Computed values

Within RPBE on rescaled r2SCAN geometries, Br in an interstitial position (Br_{i}) in Ta (Im-3m) (p(HBr) = p(H2) = 1 bar, assuming no compound formation) (remark: not checked against measurements) is found to have a log10 of the bromine solubility (atoms per host atom) at 100 °C of -69.4, a log10 of the bromine solubility (atoms per host atom) at 400 °C of -40.8 and a log10 of the bromine solubility (atoms per host atom) at 800 °C of -27.4.

Within r2SCAN+rVV10 on rescaled r2SCAN geometries, one bromine atom captured by a single vacancy in Al (Fm-3m) (equilibrium vacancies, 1 bar Br2, compound formation excluded) (remark: not checked against measurements) is found to have a log10 of the bromine solubility (atoms per host atom) at 100 °C of -31.5, a log10 of the bromine solubility (atoms per host atom) at 400 °C of -19.1 and a log10 of the bromine solubility (atoms per host atom) at 800 °C of -13.3.

Br in an interstitial position (Br_{i}) in TaN (P-62m) (kick-out configuration with Br on the N site, in equilibrium with 1 bar Br2, provided no compound precipitates) was studied in r2SCAN+rVV10 on rescaled r2SCAN geometries (remark: not checked against measurements; the small cell strains the interstitial, raising its energy), where its log10 of the bromine solubility (atoms per host atom) at 100 °C equals -126.4, its log10 of the bromine solubility (atoms per host atom) at 400 °C equals -72.5 and its log10 of the bromine solubility (atoms per host atom) at 800 °C equals -47.4.